Simulation summary

Sc substituting for Al paired with O substituting for N at the 180° domain wall on (21-30) in wurtzite AlN, IDB*-type boundary kinked every 2½ cells, advancing by displacement of its kinks, defect in the +1 charge state occupying (0.333, 0.667, 0) and (-0.333, 0.333, 0) of the non-polar parent structure's cell, 82 Å² of wall per defect by HSE06 on r²SCAN+rVV10 geometries (remark: not checked against measurements; uncorrected for its images' field, which can attract the wall) → overall migration barrier of the domain wall past the defect in the easier direction 1.251 eV, maximum cumulative energy rise as the domain wall passes the defect, harder direction 1.252 eV
Al_Zr–V_O pair at the 180° (100) DW in polar o-phase ZrO2 (Pca2_1), with the tetragonal pattern reversed and the polar layers in register, charge +1, defect at (0, 0, 0) and (0.25, -0.25, 0.25) of the non-polar parent's cell, 3-fold O site, one defect per 51 Å² of wall, wall moving with oxygen crossing the cation plane by LDA on r²SCAN+rVV10 geometries (remark: not checked against measurements; the defect changes its form as the wall passes; a layer can be half reversed, so the wall's places are only nominal; uncorrected for its images' field, which can attract the wall) → overall migration barrier of the domain wall past the defect in the easier direction 0.986 eV, maximum cumulative energy rise as the domain wall passes the defect, harder direction 1.332 eV
Al_Hf–V_O pair at the 180° (100) DW in polar o-phase HfO2 (Pca2_1), no sign change of the tetragonal X2⁻ mode, polar layers in register, net charge +1, defect at fractional positions (0, 0, 0) and (0.25, -0.25, -0.25) of the nonpolar parent, O site with CN = 3, wall area 51 Å² per defect, wall migration by the shift-inside path (O stays in its cation tetrahedron) by LDA on r²SCAN+rVV10 geometries (remark: not checked against measurements; the wall slides freely from some places; the fixed cell favours places midway through a step; depends on the cell's width; uncorrected for its images' field, which can attract the wall) → overall migration barrier of the domain wall past the defect in the easier direction 0.701 eV, maximum cumulative energy rise as the domain wall passes the defect, harder direction 0.999 eV
Si_Hf–V_O pair at the 180° (010) DW in polar o-phase Hf0.5Zr0.5O2 (Pca2_1), wall migration path with O inside its original cation tetrahedron, cation layers stacked alternately along c, same tetragonal pattern and aligned polar layers across the wall, defect (q = 0) on nonpolar parent sites (0, 0, 0) and (0.25, -0.25, 0.25), O site of coordination number 3, one defect for every 53 Å² of wall by LDA on r²SCAN+rVV10 geometries (remark: not checked against measurements; the defect partly reverses its neighbours; the wall slides freely from some places; only estimated from the clean wall's barrier) → overall migration barrier of the domain wall past the defect in the easier direction 1.158 eV, maximum cumulative energy rise as the domain wall passes the defect, harder direction 1.234 eV
Gd_Hf–V_O pair at the 180° (010) DW in polar o-phase Hf0.5Zr0.5O2 (Pca2_1), wall migration path with O inside its original cation tetrahedron, cation layers stacked alternately along c, same tetragonal pattern and aligned polar layers across the wall, defect (q = +1) on nonpolar parent sites (0, 0, 0) and (0.25, -0.25, 0.25), O site of coordination number 3, one defect for every 53 Å² of wall by r²SCAN on r²SCAN+rVV10 geometries (remark: not checked against measurements; the wall slides freely from some places; a well on the path isn't counted; uncorrected for its images' field, which can attract the wall) → overall migration barrier of the domain wall past the defect in the easier direction 0.669 eV, maximum cumulative energy rise as the domain wall passes the defect, harder direction 0.789 eV
Gd in place of Hf at the head-to-tail 90° domain wall on (011) in polar orthorhombic (Pca21) HfO2, a twin that exchanges b and c, by the operation (a,c,b), charge -1, defect at (0, 0, 0) of the non-polar parent's cell, one defect per 74 Å² of wall, wall moving with oxygen staying in its cation tetrahedron by HSE06 on r²SCAN+rVV10 geometries (remark: not checked against measurements; the periodic cell distorts the wall's potential step; the wall slides freely from some places; uncorrected for its images' field, which can attract the wall) → overall migration barrier of the domain wall past the defect in the easier direction 0.239 eV, maximum cumulative energy rise as the domain wall passes the defect, harder direction 0.278 eV
missing O atom at the (010) 180° domain wall of ferroelectric orthorhombic HfO2 (space group Pca2₁), unflipped tetragonal distortion, zero polar-layer shift across the wall, q = +2, defect at x = 0.25, y = 0.75, z = 0.25 of the nonpolar parent cell, 3-fold O site, areal density 1/(53 Å²) on the wall, wall migration with oxygen remaining in the same tetrahedral hole by LDA on r²SCAN+rVV10 geometries (remark: not checked against measurements; the wall slides freely from some places; uncorrected for its images' field, which can attract the wall) → overall migration barrier of the domain wall past the defect in the easier direction 0.787 eV, maximum cumulative energy rise as the domain wall passes the defect, harder direction 0.808 eV
B_Al–Sc_Al complex at a (11-20)-oriented 180° domain wall in wurtzite-phase AlN, armchair IDB, pair at (0.333, 0.667, 0) and (-0.333, 0.333, -0.5) of nonpolar parent cell, total charge 0, DW area 107 Å²/pair, moving DW kept flat by r²SCAN on r²SCAN+rVV10 geometries (remark: not checked against measurements) → overall migration barrier of the domain wall past the defect in the easier direction 2.148 eV, maximum cumulative energy rise as the domain wall passes the defect, harder direction 2.262 eV, energy barrier for moving the defect-free domain wall over the same wall area 2.048 eV
Mg_Ga–Hf_Ga complex at a (10-10)-oriented 180° domain wall in wurtzite-phase GaN, zigzag inversion domain boundary (IDB*), charge state q = 0, defect at fractional coordinates (0.333, 0.667, 0) and (-0.667, -0.333, 0) of the non-polar parent cell, one defect per 99 Å² of wall, planar wall motion by r²SCAN on r²SCAN+rVV10 geometries (remark: not checked against measurements) → overall migration barrier of the domain wall past the defect in the easier direction 3.571 eV, maximum cumulative energy rise as the domain wall passes the defect, harder direction 3.668 eV, energy barrier for moving the defect-free domain wall over the same wall area 3.418 eV
Y_Zr–V_O pair at the 180° (100) DW in polar o-phase ZrO2 (Pca2_1), with the tetragonal pattern reversed and the polar layers in register, charge +1, defect at (0, 0, 0) and (-0.25, -0.25, 0.25) of the non-polar parent's cell, 3-fold O site, one defect per 51 Å² of wall, wall moving with oxygen crossing the cation plane by HSE06 on r²SCAN+rVV10 geometries (remark: not checked against measurements; the wall slides freely from some places; uncorrected for its images' field, which can attract the wall) → overall migration barrier of the domain wall past the defect in the easier direction 1.278 eV, maximum cumulative energy rise as the domain wall passes the defect, harder direction 1.349 eV
Mg substituting for Al paired with O substituting for N at the 180° domain wall on (21-30) in wurtzite AlN, IDB*-type boundary kinked every 2½ cells, advancing by displacement of its kinks, defect in the 0 charge state occupying (0.333, 0.667, 0) and (-0.333, 0.333, 0) of the non-polar parent structure's cell, 82 Å² of wall per defect by r²SCAN on r²SCAN+rVV10 geometries (remark: not checked against measurements) → overall migration barrier of the domain wall past the defect in the easier direction 1.235 eV, maximum cumulative energy rise as the domain wall passes the defect, harder direction 1.274 eV, energy barrier for moving the defect-free domain wall over the same wall area 1.027 eV
a vacancy of O at the 180° domain wall on (100) in polar orthorhombic (Pca21) ZrO2, with the tetragonal pattern kept and the polar layers in register, charge 0, defect at (0.25, 0.75, 0.25) of the non-polar parent's cell, 3-fold O site, one defect per 51 Å² of wall, wall moving with oxygen staying in its cation tetrahedron by HSE06 on r²SCAN+rVV10 geometries (remark: not checked against measurements; the wall slides freely from some places; the fixed cell favours places midway through a step; depends on the cell's width) → overall migration barrier of the domain wall past the defect in the easier direction 0.338 eV, maximum cumulative energy rise as the domain wall passes the defect, harder direction 0.343 eV
Sr substituting for Hf at the 180° domain wall on (010) in ferroelectric orthorhombic (Pca2_1) Hf0.5Zr0.5O2, tetragonal pattern unchanged across the wall, polar layers unshifted, cations ordered in alternating planes ⊥ c, charge q = -2, defect position (0, 0, 0) in nonpolar parent-cell coordinates, wall area 53 Å²/defect, non-crossing wall motion (each O stays in its own cation tetrahedron) by HSE06 on r²SCAN+rVV10 geometries (remark: not checked against measurements; the wall slides freely from some places; uncorrected for its images' field, which can attract the wall) → overall migration barrier of the domain wall past the defect in the easier direction 0.340 eV, maximum cumulative energy rise as the domain wall passes the defect, harder direction 0.343 eV
Sc_Al + Sc_Al defect pair at the 180° domain wall parallel to (10-10) in hexagonal wurtzite AlN, zigzag inversion domain boundary (IDB*), charge state q = 0, defect at fractional coordinates (0.333, 0.667, 0) and (-0.333, 0.333, -0.5) of the non-polar parent cell, one defect per 93 Å² of wall, planar wall motion by r²SCAN on r²SCAN+rVV10 geometries (remark: not checked against measurements) → overall migration barrier of the domain wall past the defect in the easier direction 3.254 eV, maximum cumulative energy rise as the domain wall passes the defect, harder direction 3.292 eV, energy barrier for moving the defect-free domain wall over the same wall area 3.110 eV
Y_Hf–V_O pair at the 180° (110) DW in polar o-phase Hf0.5Zr0.5O2 (Pca2_1), with the tetragonal pattern reversed and the polar layers in register, cations ordered in planes that alternate along c, charge +1, defect at (0, 0, 0) and (0.25, -0.25, -0.25) of the non-polar parent's cell, 3-fold O site, one defect per 74 Å² of wall, wall moving with oxygen crossing the cation plane by r²SCAN+rVV10 (remark: not checked against measurements; the defect changes its form as the wall passes; a layer can be half reversed, so the wall's places are only nominal; the wall slides freely from some places; depends on the cell's width; uncorrected for its images' field, which can attract the wall) → overall migration barrier of the domain wall past the defect in the easier direction 1.070 eV, maximum cumulative energy rise as the domain wall passes the defect, harder direction 1.338 eV
Si substituting for Zr at the 180° domain wall on (100) in ferroelectric orthorhombic (Pca2_1) ZrO2, with the tetragonal pattern reversed and the polar layers in register, charge 0, defect at (0, 0, 0) of the non-polar parent's cell, one defect per 51 Å² of wall, wall moving with oxygen crossing the cation plane by LDA on r²SCAN+rVV10 geometries (remark: not checked against measurements; the defect partly reverses its neighbours; the wall slides freely from some places; a well on the path isn't counted) → overall migration barrier of the domain wall past the defect in the easier direction 0.698 eV, maximum cumulative energy rise as the domain wall passes the defect, harder direction 0.724 eV
Al_Hf–V_O pair at the 180° (010) DW in polar o-phase Hf0.5Zr0.5O2 (Pca2_1), wall migration path with O inside its original cation tetrahedron, cation layers stacked alternately along c, same tetragonal pattern and aligned polar layers across the wall, defect (q = +1) on nonpolar parent sites (0, 0, 0) and (-0.25, -0.25, -0.25), O site of coordination number 3, one defect for every 53 Å² of wall by LDA on r²SCAN+rVV10 geometries (remark: not checked against measurements; the defect partly reverses its neighbours; the wall slides freely from some places; only estimated from the clean wall's barrier; uncorrected for its images' field, which can attract the wall) → overall migration barrier of the domain wall past the defect in the easier direction 1.037 eV, maximum cumulative energy rise as the domain wall passes the defect, harder direction 1.720 eV
vacancy of Pb paired with a vacancy of O at the head-to-tail 90° domain wall on (101) in tetragonal PbTiO3, charge 0, defect at (0, 0, 0) and (-0.5, 0, -0.5) of the non-polar parent's cell, one defect per 89 Å² of wall by r²SCAN+rVV10 (remark: not checked against measurements; a lower bound) → overall migration barrier of the domain wall past the defect in the easier direction 0.282 eV, maximum cumulative energy rise as the domain wall passes the defect, harder direction 0.283 eV, energy barrier for moving the defect-free domain wall over the same wall area 0.043 eV
Mg_Al–Hf_Al complex at a (21-30)-oriented 180° domain wall in wurtzite-phase AlN, IDB*-type boundary kinked every 2½ cells, advancing by displacement of its kinks, defect in the 0 charge state occupying (0.333, 0.667, 0) and (-0.333, 0.333, -0.5) of the non-polar parent structure's cell, 82 Å² of wall per defect by HSE06 on r²SCAN+rVV10 geometries (remark: not checked against measurements) → overall migration barrier of the domain wall past the defect in the easier direction 1.107 eV, maximum cumulative energy rise as the domain wall passes the defect, harder direction 1.238 eV, energy barrier for moving the defect-free domain wall over the same wall area 1.011 eV
Sc_Ti at the 90° head-to-tail (101) DW in tetragonal PbTiO3, one defect per 89 Å² of domain wall, in charge state -1, at reduced coordinates (0.5, 0.5, 0.5) of the nonpolar parent cell by r²SCAN on r²SCAN+rVV10 geometries (remark: not checked against measurements; the periodic cell distorts the wall's potential step; uncorrected for its images' field, which can attract the wall; a lower bound) → overall migration barrier of the domain wall past the defect in the easier direction 0.183 eV, maximum cumulative energy rise as the domain wall passes the defect, harder direction 0.183 eV
Sr_Pb at the 90° head-to-tail (101) DW in tetragonal PbTiO3, one defect per 89 Å² of domain wall, in charge state 0, at reduced coordinates (0, 0, 0) of the nonpolar parent cell by PBEsol on r²SCAN+rVV10 geometries (remark: not checked against measurements; a lower bound) → overall migration barrier of the domain wall past the defect in the easier direction 0.071 eV, maximum cumulative energy rise as the domain wall passes the defect, harder direction 0.072 eV, energy barrier for moving the defect-free domain wall over the same wall area 0.047 eV
Mg in place of Al paired with a vacancy of N at the 180° domain wall on (10-10) in wurtzite AlN, the zigzag inversion boundary IDB*, charge +2, defect at (0.333, 0.667, 0) and (-0.333, 0.333, 0) of the non-polar parent's cell, one defect per 93 Å² of wall, wall moving held flat by r²SCAN on r²SCAN+rVV10 geometries (remark: not checked against measurements; uncorrected for its images' field, which can attract the wall) → overall migration barrier of the domain wall past the defect in the easier direction 3.687 eV, maximum cumulative energy rise as the domain wall passes the defect, harder direction 4.000 eV
Si substituting for Hf at the 180° domain wall on (010) in ferroelectric orthorhombic (Pca2_1) HfO2, with the tetragonal pattern kept and the polar layers in register, at -1% biaxial strain across the polar axis, charge 0, defect at (0, 0, 0) of the non-polar parent's cell, one defect per 53 Å² of wall, wall moving with oxygen staying in its cation tetrahedron by LDA on r²SCAN+rVV10 geometries (remark: not checked against measurements; the wall slides freely from some places) → overall migration barrier of the domain wall past the defect in the easier direction 0.892 eV, maximum cumulative energy rise as the domain wall passes the defect, harder direction 0.933 eV
Fe in place of Ti paired with a vacancy of O at the head-to-tail 90° domain wall on (101) in tetragonal PbTiO3, charge +1, defect at (0.5, 0.5, 0.5) and (0.5, 0, 0.5) of the non-polar parent's cell, one defect per 89 Å² of wall by PBEsol on r²SCAN+rVV10 geometries (remark: not checked against measurements; the periodic cell distorts the wall's potential step; uncorrected for its images' field, which can attract the wall; a lower bound) → overall migration barrier of the domain wall past the defect in the easier direction 0.311 eV, maximum cumulative energy rise as the domain wall passes the defect, harder direction 0.362 eV
Y_Hf–V_O pair at the 180° (010) DW in polar o-phase HfO2 (Pca2_1), no sign change of the tetragonal X2⁻ mode, polar layers in register, net charge +1, defect at fractional positions (0, 0, 0) and (0.25, -0.25, 0.25) of the nonpolar parent, O site with CN = 3, wall area 53 Å² per defect, wall migration by the shift-inside path (O stays in its cation tetrahedron) by HSE06 on r²SCAN+rVV10 geometries (remark: not checked against measurements; the wall slides freely from some places; uncorrected for its images' field, which can attract the wall) → overall migration barrier of the domain wall past the defect in the easier direction 0.695 eV, maximum cumulative energy rise as the domain wall passes the defect, harder direction 0.812 eV
Mg_Zn + Mg_Zn defect pair at the 180° domain wall parallel to (21-30) in hexagonal wurtzite ZnO, IDB*-type boundary kinked every 2½ cells, advancing by displacement of its kinks, defect in the 0 charge state occupying (0.333, 0.667, 0) and (-0.333, 0.333, -0.5) of the non-polar parent structure's cell, 89 Å² of wall per defect by PBEsol on r²SCAN+rVV10 geometries (remark: not checked against measurements) → overall migration barrier of the domain wall past the defect in the easier direction 0.504 eV, maximum cumulative energy rise as the domain wall passes the defect, harder direction 0.504 eV, energy barrier for moving the defect-free domain wall over the same wall area 0.482 eV
a proton bound to O at the head-to-tail 90° domain wall on (011) in polar orthorhombic (Pca21) HfO2, a twin that exchanges b and c, by the operation (a,c,b), charge +1, defect at (0.25, 0.75, 0.75) of the non-polar parent's cell, 3-fold O site, one defect per 74 Å² of wall, wall moving with oxygen staying in its cation tetrahedron by LDA on r²SCAN+rVV10 geometries (remark: not checked against measurements; the periodic cell distorts the wall's potential step; the wall slides freely from some places; uncorrected for its images' field, which can attract the wall) → overall migration barrier of the domain wall past the defect in the easier direction 0.427 eV, maximum cumulative energy rise as the domain wall passes the defect, harder direction 0.644 eV
La substituting for Hf at the 180° domain wall on (100) in ferroelectric orthorhombic (Pca2_1) Hf0.5Zr0.5O2, with the tetragonal pattern reversed and the polar layers in register, cations ordered in planes that alternate along c, charge -1, defect at (0, 0, 0) of the non-polar parent's cell, one defect per 51 Å² of wall, wall moving with oxygen crossing the cation plane by PBEsol on r²SCAN+rVV10 geometries (remark: not checked against measurements; the wall slides freely from some places; uncorrected for its images' field, which can attract the wall) → overall migration barrier of the domain wall past the defect in the easier direction 0.460 eV, maximum cumulative energy rise as the domain wall passes the defect, harder direction 0.518 eV
a vacancy of O at the 180° domain wall on (100) in polar orthorhombic (Pca21) Hf0.5Zr0.5O2, with the tetragonal pattern reversed and the polar layers in register, cations ordered in planes that alternate along c, charge +2, defect at (0.25, 0.75, 0.25) of the non-polar parent's cell, 3-fold O site, one defect per 51 Å² of wall, wall moving with oxygen crossing the cation plane by LDA on r²SCAN+rVV10 geometries (remark: not checked against measurements; the wall slides freely from some places; the top may be too high, as the path runs back on itself; a well on the path isn't counted; uncorrected for its images' field, which can attract the wall) → overall migration barrier of the domain wall past the defect in the easier direction 1.146 eV, maximum cumulative energy rise as the domain wall passes the defect, harder direction 1.217 eV
Y substituting for Al paired with O substituting for N at the 180° domain wall on (11-20) in wurtzite AlN, armchair IDB, pair at (0.333, 0.667, 0) and (-0.333, 0.333, 0) of nonpolar parent cell, total charge +1, DW area 107 Å²/pair, moving DW kept flat by LDA on r²SCAN+rVV10 geometries (remark: not checked against measurements; uncorrected for its images' field, which can attract the wall) → overall migration barrier of the domain wall past the defect in the easier direction 2.091 eV, maximum cumulative energy rise as the domain wall passes the defect, harder direction 2.139 eV
Mn_Ti at the 90° head-to-tail (101) DW in tetragonal PbTiO3, one defect per 89 Å² of domain wall, in charge state 0, at reduced coordinates (0.5, 0.5, 0.5) of the nonpolar parent cell by PBEsol on r²SCAN+rVV10 geometries (remark: not checked against measurements; a lower bound) → overall migration barrier of the domain wall past the defect in the easier direction 0.122 eV, maximum cumulative energy rise as the domain wall passes the defect, harder direction 0.162 eV, energy barrier for moving the defect-free domain wall over the same wall area 0.047 eV
N in place of O at the 180° domain wall on (010) in polar orthorhombic (Pca21) Hf0.5Zr0.5O2, with the tetragonal pattern kept and the polar layers in register, cations ordered in planes that alternate along c, at +1% biaxial strain across the polar axis, charge -1, defect at (0.25, 0.75, 0.25) of the non-polar parent's cell, 3-fold O site, one defect per 53 Å² of wall, wall moving with oxygen staying in its cation tetrahedron by r²SCAN+rVV10 (remark: not checked against measurements; the wall slides freely from some places; uncorrected for its images' field, which can attract the wall) → overall migration barrier of the domain wall past the defect in the easier direction 0.331 eV, maximum cumulative energy rise as the domain wall passes the defect, harder direction 0.342 eV